{"formula": "Ta2Au(3 0 1)", "sg": "P4_2/mnm", "xc": "DFT (r2SCAN)", "WF [eV]": 4.0}